Computed values

Formula  Case  Functional  Remark  ΔBE_initial(Hf 4f7/2) vs. substrate peak [eV]
surface-fluorinated (1̄11)-oriented monoclinic HfO₂ (fluorine areal density 18.3 nm⁻²)  surface Hf atom (bonded to 4 F and O, and to 2 N of the adsorbate; 0.3 Å above the adsorbate-free surface's top heavy atom) beside intact adsorbed Sn(NMe2)4, coverage 0.76 per nm²  r2SCAN ΔSCF on r2SCAN+rVV10 geometries  its lab check passed, but had no case like this; the surface is metastable, as it has a lower form; a bond of the surface opens; less sure for a transition metal in a compound  0.56